Computed values

## product-side complex in the gas-phase protolytic ligand exchange Rh(CH$_3$O)$_2$F$_4$ + CH$_3$OH → Rh(CH$_3$O)$_3$F$_3$ + HF, quartet
ωB97X-D3(BJ) results
Rh-F distance (bond that the reaction breaks): 3.68 Å
Rh-F Mayer bond order (bond that the reaction breaks): 0.00
H-O distance (bond that the reaction breaks): 3.01 Å
H-O Mayer bond order (bond that the reaction breaks): 0.00
Rh-O distance (bond that the reaction forms): 1.95 Å
Rh-O Mayer bond order (bond that the reaction forms): 0.71

## transition state for conversion of RhF$_6$ and CH$_3$CH$_2$OH into Rh(CH$_3$CH$_2$O)F$_5$ and HF by homogeneous vapor-phase protonolysis, quartet path
ωB97X-D3(BJ) results
Rh-F distance (breaking bond): 2.68 Å
Rh-F Mayer bond order (breaking bond): 0.16
H-O distance (breaking bond): 1.78 Å
H-O Mayer bond order (breaking bond): 0.04
Rh-O distance (forming bond): 2.78 Å
Rh-O Mayer bond order (forming bond): 0.13

## transition state for gas-phase ligand exchange between RhF$_6$ and SiCl$_4$ to give RhClF$_5$ and SiCl$_3$F, quartet path, step 2 of 2
ωB97X-D3(BJ) results
Rh-F distance (bond that the reaction breaks): 2.67 Å
Rh-F Mayer bond order (bond that the reaction breaks): 0.10
Si-Cl distance (bond that the reaction breaks): 4.50 Å
Si-Cl Mayer bond order (bond that the reaction breaks): 0.00
Rh-Cl distance (bond that the reaction forms): 3.10 Å
Rh-Cl Mayer bond order (bond that the reaction forms): 0.18

## the reactant complex of the gas-phase protolysis RhF5I + HI → RhF4I2 + HF, doublet
ωB97X-D3(BJ) results
remark: spin-contaminated
Rh-F distance (bond that the reaction breaks): 1.99 Å
Rh-F Mayer bond order (bond that the reaction breaks): 0.40
H-I distance (bond that the reaction breaks): 1.62 Å
H-I Mayer bond order (bond that the reaction breaks): 0.96
Rh-I distance (bond that the reaction forms): 3.46 Å
Rh-I Mayer bond order (bond that the reaction forms): 0.00

## reactant-side complex in the gas-phase protolytic ligand exchange RhF$_6$ + CH$_3$CH(CH$_3$)OH → Rh(CH$_3$CH(CH$_3$)O)F$_5$ + HF, quartet
ωB97X-D3(BJ) results
Rh-F distance (bond that the reaction breaks): 2.02 Å
Rh-F Mayer bond order (bond that the reaction breaks): 0.41
H-O distance (bond that the reaction breaks): 1.22 Å
H-O Mayer bond order (bond that the reaction breaks): 0.50
Rh-O distance (bond that the reaction forms): 3.70 Å
Rh-O Mayer bond order (bond that the reaction forms): 0.00